Computed values

crystal; case; functional; remark; initial-state O 1s binding energy relative to the average for oxygen in the defect-free film [eV]; initial-state ΔBE(O 1s) vs. the same atom without the defect [eV]
a-InGaZnO4 obtained at a quenching rate of 270 K ps⁻¹; "O atom (bonded to 3 In and 1 Zn; 3.13 Å from the defect) at an O vacancy (charge 0; the missing O was bonded to 2 In and 2 Zn; nearest metals Zn at 1.5 Å, Zn at 1.9 Å, In at 1.9 Å, In at 2.4 Å and Ga at 3.5 Å)"; DFT-r2SCAN; "not checked against measurements; a learned potential made the glass; with the core hole its sign may differ"; 0.13; -0.04